Simulation summary

Task: estimate the transition-state theory on r2SCAN+rVV10 with PBEsol's prefactor result for a single Zn adatom at a close-packed step on vicinal Nb(110) (remark: this method missed its lab check on barriers; the program warned about an electronic state; the slab's magnetism may be an artefact; the prefactor is assumed, and may be tenfold off).
Answer: single-path rate of adatom descent at the step via atomic exchange at 25 °C 9.3 s⁻¹, single-path rate of adatom descent at the step via atomic exchange at 100 °C 1700 s⁻¹, single-path rate of adatom descent at the step via atomic exchange at 250 °C 600000 s⁻¹ and single-path rate of adatom descent at the step via atomic exchange at 400 °C 1.6e+07 s⁻¹

Q: What does HSE06//r2SCAN+rVV10 give for a single Ni adatom on 1L-MoSe2 (remark: the same calculation in r2SCAN+rVV10 missed its lab check on barriers)?
A: The minimum activation energy for surface diffusion by hopping is 0.889 eV.

Q: What does r2SCAN on r2SCAN+rVV10 geometries give for a C atom (bonded to H, 2 C and Co; one of 4 alike) of intact adsorbed CoCp2 on clean, distorted cubic TaN(100) surface (coverage 0.65 per nm²) (remark: the thin slab distorts; the surface is metastable, as it has a lower form; partly dissociated, with a bond stretched by over 18%)?
A: The ground-state q_Bader(C) is -0.14 e, the Bader charge of C with the core hole (hole charge included) is -1.23 e, the Bader electrons gained by the adsorbate upon core-hole creation (overestimates the charge transfer) is 0.76 and the spread of the C 1s initial-state shifts across like atoms (highest minus lowest) is 0.30 eV.

Task: estimate the LAK on r2SCAN geometries result for a Ga atom (bonded to 4 O; 3.98 Å from the defect) at an O vacancy (charge +2; the missing O was bonded to 4 Zn; nearest metals Zn at 1.9 Å, Zn at 2.1 Å, Zn at 2.4 Å, Zn at 3.0 Å and Zn at 3.3 Å) in amorphous GaZnO_x (Ga/Zn = 1/2) (remark: such values missed their lab check; a learned potential made the glass).
Answer: ⁷¹Ga quadrupolar coupling constant C_Q -11.3 MHz

Q: What does CCSD(T)//ωB97X-D3(BJ) give for the gas-phase ion-pair formation e⁻ + BBr3(NHMe2) → BBr3⁻ + HNMe2⁺ + e⁻ (remark: not checked against measurements)?
A: The reaction threshold energy from thermochemistry at 0 K is 8.92 eV.

Q: What does PBEsol on r2SCAN geometries give for Sn on Ta's site in TaC [Fm-3m] (rich limits set by the pure elements or spontaneous vacancies, ignoring other compounds) (remark: not checked against measurements)?
A: The solution energy of Sn under Ta-rich conditions, relative to bulk Sn is 4.75 eV and the solution energy of Sn under C-rich conditions, relative to bulk Sn is 4.32 eV.

Task: estimate the binary-encounter-Bethe (BEB) theory on G0W0 levels//ωB97X-D3(BJ) result for gaseous GeH2Br2 (name: dibromogermane) (remark: not checked against measurements).
Answer: total electron ionization cross section at 12 eV 0.537 Å², total electron ionization cross section at 15 eV 2.63 Å², total electron ionization cross section at 20 eV 5.99 Å², total electron ionization cross section at 30 eV 10.1 Å², total electron ionization cross section at 50 eV 12.6 Å² and total electron ionization cross section at 70 eV 12.6 Å²

Task: estimate the LAK with a full core hole on r2SCAN geometries result for an O atom (of a hydroxyl; neighbours In at 2.16 Å (which has 6 O), In at 2.22 Å (5 O), Zn at 2.28 Å (5 O); H at 0.964 Å; 0.96 Å from the defect) at interstitial H (charge +1; as a hydroxyl; nearest metals In at 2.7 Å, In at 2.8 Å, Zn at 2.8 Å, Zn at 2.8 Å and Ga at 3.1 Å) in amorphous In-Ga-Zn oxide (In:Ga:Zn = 2:1:3) (remark: such values missed their lab check; a learned potential made the glass; includes a lasting rearrangement of the glass).
Answer: defect-induced shift of the same atom's O K-edge onset 1.70 eV and change in oxygen K-edge X-ray absorption centroid energy from that of the same atom without the defect 1.12 eV

Task: estimate the binary-encounter-Bethe (BEB) theory on G0W0 levels//ωB97X-D3(BJ) result for gaseous Rh(CO) (name: carbonylrhodium) (remark: not checked against measurements).
Answer: Maxwell-averaged electron ionisation rate coefficient ⟨σv⟩ at T_e = 2 eV 7.4e-16 m³/s, Maxwell-averaged electron ionisation rate coefficient ⟨σv⟩ at T_e = 3 eV 4.3e-15 m³/s, Maxwell-averaged electron ionisation rate coefficient ⟨σv⟩ at T_e = 5 eV 2.1e-14 m³/s and Maxwell-averaged electron ionisation rate coefficient ⟨σv⟩ at T_e = 10 eV 8.5e-14 m³/s

Task: estimate the HISS result for a pair made of C on the O site and interstitial H in bixbyite indium sesquioxide [Ia-3] (net spin 1 μB at charge +2 and 0 μB at charge +1) (remark: it has rearranged away from the named sites; one charge is never the lowest (negative U)).
Answer: configuration coordinate displacement ΔQ for the +2/+1 transition 2.74 amu^½ Å and maximum atomic displacement between charge states +2 and +1 0.20 angstrom

Task: estimate the ωB97M-V/SMD//B3LYP-D4 result for the solution-phase Si-Si bond oxidation of Si(SiH3)(OH)2-SiH3 (Si cluster model, oxidizer: HOCl, solvent: water) (3 further explicit waters, etchant at 1 mol/L, one-step oxidation) (remark: this method missed its lab check; only the oxidant's O transfer was searched, and its Cl transfer may be much faster).
Answer: Gibbs free energy barrier at 25 °C (largest rise from the reactants or any preceding minimum) 74.0 kJ/mol, log10 of the per-bond transition state theory rate in s⁻¹ at 25 °C in 1 M etchant -0.2 and log10 of the bimolecular Eyring rate constant per bond (L mol⁻¹ s⁻¹, 25 °C, dilute limit) -0.2

Task: estimate the PBEsol on HSE06 geometries result for Al on In's site with added H (charge +1; 1.0 Å into the amorphous HfO2 from the interface; nearest its centre are Al at 1.6 Å, H at 1.6 Å and O at 1.6 Å) in a stack of a-HfO2-coated a-In2O3 (remark: atoms' shifts narrowly missed their lab check; one small model of the interface).
Answer: defect-induced In 3d BE shift in the initial-state approximation (one atom, 2.6 Å from the defect center) 0.29 eV, defect-induced Hf 4f BE shift in the initial-state approximation (one atom, 2.9 Å from the defect center) 0.15 eV, defect-induced O 1s BE shift in the initial-state approximation (one atom, 3.0 Å from the defect center) -0.04 eV, defect-induced Hf 4f BE shift in the initial-state approximation (one atom, 3.0 Å from the defect center) -0.17 eV, defect-induced O 1s BE shift in the initial-state approximation (one atom, 3.3 Å from the defect center) -0.25 eV and defect-induced O 1s BE shift in the initial-state approximation (one atom, 3.4 Å from the defect center) 0.03 eV

Q: What does PW6B95-D3(BJ)//ωB97X-D3(BJ) give for the vapor-phase conversion of AlH(C2H5)(CH3) and Zn(C2H5)2 into AlH(C2H5)2 and Zn(C2H5)(CH3) by exchange of ligands (remark: not checked against measurements)?
A: The ΔH of reaction at 298 K is -2.3 kJ/mol.

Q: What does PBEsol at r2SCAN's lattice give for a pair made of Ge on the Al site and the N self-interstitial in wurtzite aluminium nitride (charge +1, Cs symmetry, local vibrational mode: the only one, mainly a stretch of N-N)?
A: The mode frequency (harmonic) is 1266 cm⁻¹.

Q: What does rev-vdW-DF2 give for an ordered monolayer of the silanetriol C4H12O3Si (O-H* + R-Si(OH)3 → O-Si(OH)2R* + H2O, R = butyl) on hydroxylated rutile SnO2(110), with 4.7 terminal OH and 4.7 bridging OH per nm² (3.11 molecules per nm², 2 per cell) (remark: this kind of calculation missed its lab check; sensitive to the slab's thickness; such tilts were far too large; the silanes aren't cross-linked; includes a rearrangement of the surface)?
A: The average tail tilt angle from the surface normal is 61.5 degrees.

Q: What does HSE06 on r2SCAN geometries give for an In atom (bonded to 6 O at 2.10 to 2.21 Å) in amorphous oxide with a metal composition of In:Ga:Zn = 4:1:1 (defect-free, quenched sample 7) (remark: such values missed their lab check, which had only other elements; a learned potential made the glass)?
A: The QCC C_Q for In-115 is -108 MHz.